We ran BEEF-vdW on rev-vdW-DF2 geometries on an ordered monolayer of the amine C10H6F17N (R-NH2 → RNH2*, R = 1H,1H,2H,2H-perfluorodecyl) on bare W(110) (3.54 molecules per nm², 1 per cell) (remark: this kind of calculation missed its lab check; such changes were mostly too negative) and found that its change in work function on coating is -1.28 eV.
We ran optB88-vdW on rev-vdW-DF2 geometries on an ordered monolayer of the thiol C4H10S (R-SH → RS* + H*, R = butyl, H* on a surface anion) on bare rutile TiO2(110) (packing density 3.49 molecules/nm², 2 per supercell) (remark: this kind of calculation missed its lab check; sensitive to the slab's thickness; such changes were mostly too negative; protons moved, so the layer isn't quite the equation's product) and found that its change in work function on coating (the step in the vacuum level, with no band bending) is -1.27 eV.
We ran rev-vdW-DF2 on an ordered monolayer of the phosphonic acid C8H19O3P (R-PO(OH)2 → RPO3H* + ½ H2, R = octyl) on bare Cu(111) (3.64 molecules per nm², 1 per cell) (remark: this kind of calculation missed its lab check; such changes were mostly too negative) and found that its change in work function on coating is -0.96 eV.
We ran r²SCAN+rVV10 on rev-vdW-DF2 geometries on an ordered monolayer of the thiol C4H10S (R-SH → RS* + ½ H2, R = butyl) on bare Mo(110) (4.09 molecules per nm², 2 per cell) (remark: this kind of calculation missed its lab check; such changes were mostly too negative) and found that its change in work function on coating is -2.01 eV.
When an ordered monolayer of the thiol C11H24S (R-SH → RS* + H*, R = undecyl, H* on a surface anion) on bare m-HfO2(001) surface (packing density 2.53 molecules/nm², 2 per supercell) is calculated with rev-vdW-DF2 (remark: this kind of calculation missed its lab check; such changes were mostly too negative; includes a rearrangement of the surface), the change in work function on coating (the step in the vacuum level, with no band bending) is -0.53 eV.
We ran BEEF-vdW on rev-vdW-DF2 geometries on an ordered monolayer of the alkyne C14H26 (R-C≡CH → RCC* + ½ H2, R = dodecyl) on unmodified ruthenium (0001) (packing density 4.54 molecules/nm², 2 per supercell) (remark: this kind of calculation missed its lab check; such changes were mostly too negative) and found that its change in work function on coating is -1.25 eV.
We ran BEEF-vdW on rev-vdW-DF2 geometries on an ordered monolayer of the carboxylic acid C13H26O2 (R-COOH → RCOO* + H*, R = dodecyl, H* on a surface anion) on bare (0001) surface of α-Al2O3 (packing density 3.41 molecules/nm², 2 per supercell) (remark: this kind of calculation missed its lab check; such changes were mostly too negative) and found that its change in work function on coating (the step in the vacuum level, with no band bending) is -0.74 eV.
When an ordered monolayer of the phosphonic acid C6H7O3P (R-PO(OH)2 → RPO3* + H2, R = phenyl) on unmodified cobalt (0001) (packing density 3.17 molecules/nm², 1 per supercell) is calculated with BEEF-vdW on rev-vdW-DF2 geometries (remark: this kind of calculation missed its lab check; such changes were mostly too negative), the change in work function on coating is -1.43 eV.
We ran rev-vdW-DF2 on an ordered monolayer of the silanetriol C12H25F3O3Si (O-H* + R-Si(OH)3 → O-Si(OH)2R* + H2O, R = 12,12,12-trifluorododecyl) on α-quartz SiO2(0001) with 9.7 geminal silanols per nm² (4.87 molecules per nm², 1 per cell) (remark: this kind of calculation missed its lab check; such changes were mostly too negative; the silanes aren't cross-linked; includes a rearrangement of the surface) and found that its change in work function on coating (the step in the vacuum level, with no band bending) is 0.38 eV.
When an ordered monolayer of the amine C6H7N (R-NH2 → RNH2*, R = phenyl) on clean Cu2O(111) surface (packing density 4.84 molecules/nm², 3 per supercell) is calculated with r²SCAN+rVV10 on rev-vdW-DF2 geometries (remark: this kind of calculation missed its lab check; such changes were mostly too negative; a non-stoichiometric surface may be more stable; not every molecule is bonded to the surface; includes a rearrangement of the surface), the change in work function on coating (the step in the vacuum level, with no band bending) is -1.68 eV.
We ran optB88-vdW on rev-vdW-DF2 geometries on an ordered monolayer of the phosphonic acid C18H39O3P (R-PO(OH)2 → RPO3H* + H*, R = octadecyl, H* on a surface anion) on bare m-ZrO2(-111) surface (packing density 4.51 molecules/nm², 2 per supercell) (remark: this kind of calculation missed its lab check; such changes were mostly too negative; a proton has passed between the heads, so the equation gives their average form) and found that its change in work function on coating (the step in the vacuum level, with no band bending) is -1.04 eV.
We ran rev-vdW-DF2 on an ordered monolayer of the alkyne C8H6 (Si-H* + R-C≡CH → Si-CH=CHR*, R = phenyl) on (111) face of Si with one Si–H bond per top-layer atom (packing density 3.13 molecules/nm², 2 per supercell) (remark: this kind of calculation missed its lab check; such changes were mostly too negative) and found that its change in work function on coating (the step in the vacuum level, with no band bending) is -0.81 eV.